{"formula": "La₆CoIn₂C", "sg": "R-3", "xc": "r2SCAN", "wavelength of the reflectance dip [nm]": 690, "reflectance at the dip minimum [%]": 48}
{"formula": "InSnSe₂", "sg": "R-3m", "xc": "r2SCAN+rVV10", "wavelength of the reflectance dip [nm]": 510, "reflectance at the dip minimum [%]": 45}
{"formula": "Y₄NiAg₃", "sg": "P4/mmm", "xc": "r2SCAN", "wavelength of the reflectance dip [nm]": 390, "reflectance at the dip minimum [%]": 29}
{"formula": "TiV2Mo6", "sg": "C2/m", "xc": "r2SCAN", "wavelength of the reflectance dip [nm]": 400, "reflectance at the dip minimum [%]": 54}
{"formula": "Y₂PtAu", "sg": "P2₁/m", "xc": "r2SCAN", "wavelength of the reflectance dip [nm]": 390, "reflectance at the dip minimum [%]": 37}
{"formula": "Ba₅Pd₂Au", "sg": "I4/mcm", "xc": "r2SCAN", "wavelength of the reflectance dip [nm]": 410, "reflectance at the dip minimum [%]": 34}
{"formula": "CuAu4Zn5", "sg": "P4/mmm", "xc": "r2SCAN", "wavelength of the reflectance dip [nm]": 420, "reflectance at the dip minimum [%]": 62}
{"formula": "LaSbOTe2", "sg": "P4/nmm", "xc": "r2SCAN+rVV10", "wavelength of the reflectance dip [nm]": 410, "reflectance at the dip minimum [%]": 35}
{"formula": "Sc₃PdS", "sg": "Cmcm", "xc": "r2SCAN", "wavelength of the reflectance dip [nm]": 460, "reflectance at the dip minimum [%]": 30}
{"formula": "Sc₃Ni₂RhSn₃", "sg": "P-62m", "xc": "r2SCAN", "wavelength of the reflectance dip [nm]": 430, "reflectance at the dip minimum [%]": 44}
{"formula": "CaZrRh₂", "sg": "P4/mmm", "xc": "r2SCAN", "wavelength of the reflectance dip [nm]": 420, "reflectance at the dip minimum [%]": 36}
{"formula": "LaAuSnS", "sg": "R-3m", "xc": "r2SCAN+rVV10", "wavelength of the reflectance dip [nm]": 700, "reflectance at the dip minimum [%]": 37}
{"formula": "RuIrO4", "sg": "I41md", "xc": "r2SCAN", "wavelength of the reflectance dip [nm]": 500, "reflectance at the dip minimum [%]": 15}
{"formula": "Nb₃Ru₅", "sg": "Cmmm", "xc": "r2SCAN", "wavelength of the reflectance dip [nm]": 670, "reflectance at the dip minimum [%]": 59}
{"formula": "CaLa₂Al", "sg": "P4/mmm", "xc": "r2SCAN", "wavelength of the reflectance dip [nm]": 470, "reflectance at the dip minimum [%]": 49}
{"formula": "Y₄CoAg", "sg": "F-43m", "xc": "r2SCAN", "wavelength of the reflectance dip [nm]": 530, "reflectance at the dip minimum [%]": 55}
{"formula": "Sc₃AlO", "sg": "Cmmm", "xc": "r2SCAN", "wavelength of the reflectance dip [nm]": 720, "reflectance at the dip minimum [%]": 48}
{"formula": "YSc₂RhAl₃Si₂", "sg": "Amm2", "xc": "r2SCAN", "wavelength of the reflectance dip [nm]": 530, "reflectance at the dip minimum [%]": 47}
{"formula": "Sr₁₀Al₄Si₆O", "sg": "Immm", "xc": "r2SCAN", "wavelength of the reflectance dip [nm]": 420, "reflectance at the dip minimum [%]": 37}
{"formula": "BaAu", "sg": "Pm-3m", "xc": "r2SCAN", "wavelength of the reflectance dip [nm]": 420, "reflectance at the dip minimum [%]": 9}
{"formula": "Y₅IrAu₄", "sg": "P4/mmm", "xc": "r2SCAN", "wavelength of the reflectance dip [nm]": 440, "reflectance at the dip minimum [%]": 31}
{"formula": "Ag₂In", "sg": "C2/c", "xc": "r2SCAN", "wavelength of the reflectance dip [nm]": 540, "reflectance at the dip minimum [%]": 68}
{"formula": "Ca₃Cu₄Ge₄", "sg": "Immm", "xc": "r2SCAN", "wavelength of the reflectance dip [nm]": 580, "reflectance at the dip minimum [%]": 34}
{"formula": "Mg6IrBi2", "sg": "Immm", "xc": "r2SCAN+rVV10", "wavelength of the reflectance dip [nm]": 660, "reflectance at the dip minimum [%]": 29}
{"formula": "michenerite (BiPdTe)", "xc": "r2SCAN+rVV10", "wavelength of the reflectance dip [nm]": 590, "reflectance at the dip minimum [%]": 52}
{"formula": "SrCu₂Zn₄", "sg": "I4/mmm", "xc": "r2SCAN", "wavelength of the reflectance dip [nm]": 470, "reflectance at the dip minimum [%]": 52}
{"formula": "Y₂PdAl₈", "sg": "P4/mmm", "xc": "r2SCAN", "wavelength of the reflectance dip [nm]": 690, "reflectance at the dip minimum [%]": 53}
{"formula": "Mg₃Ir₂Ga₉", "sg": "Immm", "xc": "r2SCAN", "wavelength of the reflectance dip [nm]": 480, "reflectance at the dip minimum [%]": 57}
{"formula": "La2C", "sg": "R-3m", "xc": "r2SCAN+rVV10", "wavelength of the reflectance dip [nm]": 420, "reflectance at the dip minimum [%]": 42}
{"formula": "YPtAg", "sg": "P-1", "xc": "r2SCAN", "wavelength of the reflectance dip [nm]": 560, "reflectance at the dip minimum [%]": 40}
{"formula": "ScMgZrIr", "sg": "F-43m", "xc": "r2SCAN", "wavelength of the reflectance dip [nm]": 480, "reflectance at the dip minimum [%]": 34}
{"formula": "La₄SiAsS₂", "sg": "P2/m", "xc": "r2SCAN+rVV10", "wavelength of the reflectance dip [nm]": 600, "reflectance at the dip minimum [%]": 27}